Compound  System  Method  Remark  Interatomic C-Hf distance in the activated complex (bond made by the reaction) [Å]  Interatomic Al-F distance in the activated complex (bond made by the reaction) [Å]  r(Al-C) at the TS, bond broken [Å]  r(F-Hf) at the TS, bond broken [Å]  Lower bound on the imaginary frequency of the first-order saddle point [cm⁻¹]
amorphous HfOF2  ligand transfer F* + Al(CH3)3 → CH3* + AlF(CH3)2, which hands CH3 to a top Hf atom (originally bonded to 6 F), 1.39 nm² cell  r2SCAN+rVV10  one site of one small amorphous model  2.28  1.78  2.35  2.10  31